First-principles data

At the a mean-field microkinetic model on r2SCAN+rVV10//rev-vdW-DF2 (worse than guessing on published processes) level, TiSi2 growth on the Si-terminated (111) surface of C54-phase TiSi2 by thermal ALD (Ti(C6H6)2 first, SiH3N(CH3)2 second) (doses: 10 Pa for 2 s then 100 Pa for 10 s, with 5 s purges) (remark: this model missed its lab check; the model has no sink for the precursor's carbon, so any that stays limits growth; saturation is unsure, as dense layers rebuild the surface; no growth of TiSi2, with solid SiC favoured; that may be false, as this functional puts deposition too far uphill; not yet steady) shows a net growth per cycle (GPC) of Si at 100 °C of 0.00 atoms/nm², a net growth per cycle (GPC) of Ti at 100 °C of 0.00 atoms/nm², a net growth per cycle (GPC) of Si at 200 °C of 0.0086 atoms/nm², a net growth per cycle (GPC) of Ti at 200 °C of 0.00 atoms/nm², a net growth per cycle (GPC) of Si at 400 °C of 0.00 atoms/nm² and a net growth per cycle (GPC) of Ti at 400 °C of 0.00 atoms/nm². According to a mean-field microkinetic model on optB88-vdW//rev-vdW-DF2 (worse than guessing on published processes), the W((CH3)3CN)2(N(CH3)2)2/SiH3N(CH3)2 thermal ALD process for WSi2 on the Si-terminated (112) surface of tetragonal WSi2 (doses: 10 Pa for 2 s then 100 Pa for 10 s, with 5 s purges) (remark: this model missed its lab check; growth from the precursor alone may be false; the model has no sink for the precursor's carbon, so any that stays limits growth; saturation is unsure, as dense layers rebuild the surface; no growth of WSi2, with solid Si3N4 favoured; that may be false, as this functional puts deposition too far uphill; not yet steady) has a net growth per cycle (GPC) of Si at 200 °C of 0.00 atoms/nm² and a net growth per cycle (GPC) of W at 200 °C of 0.00 atoms/nm².